DFT results

Within r2SCAN, vacancy-compensated Nd-doped Pca2₁ HfO2, Nd on 6.25% of cation sites and vacancies on 1.56% of O sites ((111) film, +2% biaxial strain, Hf30Nd2O63 SQS cell, homogeneous polarization switching with polar and spacer layers interchanged) (remark: the same calculation in r2SCAN+rVV10 missed its lab check; another path to the same state is lower; real films switch at far lower fields) is found to have an intrinsic coercive field from the maximum slope of the switching path, forward of 9.9 MV/cm and an E_c (intrinsic, max. path slope, backward) of 9.4 MV/cm. The band of the W-F stretch of F bonded to Ru and W (mixed with the skeletal bend at W bonded to five F and three Ru; the lower in wavenumber of 2 such; one mode per cell) at the reacting site before the step WF5* → WF4* + F* (earlier: WF6 dissociates at its bond to F) on adsorbate-free Ru(0001) (in-plane cell area of 1.0 nm²) was studied in PBEsol, where its mean length of the bonds involved in the stretch equals 2.026 angstrom. Within r²SCAN+rVV10, CO2 on hydroxylated w-ZnO(0001) with 5.6 bridge-bonded OH per nm² (adsorbed as the whole molecule, 0.92 per square nanometre) (remark: the slab has an unscreened polarization field; a bond of the surface opens) is found to have a net atoms-in-molecules (Bader) charge on the adsorbate of -0.26 e and a vacuum-level change caused by the adsorbate of 1.41 eV. An O atom (bonded to 1 H at 1.00 Å, 1 C at 1.49 Å and 1 Si at 1.90 Å; bonded to the added H; 0.6 Å into the amorphous SiO2 from the interface) at an O vacancy with added H (charge +1; 0.7 Å into the amorphous SiO2 from the interface) in a stack of SiO2/4H-SiC(11-20) interface was studied in HSE06 (remark: one small model of the interface; the passivant doesn't stay bonded at the defect), where its net charge on O from ground-state IAO population analysis equals -0.51 e.